## CuAu-ordered GaAlN2 (P-4m2), Ga vacancy
r2SCAN with HSE06 band edges results
transition level above valence band (-2/-3): 3.18 eV
transition level below conduction band (-2/-3): 0.99 eV